Computed values

With r2SCAN+SOC, we obtain for Fe₅Si (P-3m1) a DOS near EF (about ±0.2 eV) of 0.701 states/eV per atom, a max. atomic spin moment ms of 2.565 μ_B and a largest magnitude of the atomic orbital moment μL of 0.051 μ_B.

With AM05, we obtain for ZrAuAl₂ (Cmcm) a DOS near EF (about ±0.2 eV) of 0.634 states/eV per atom.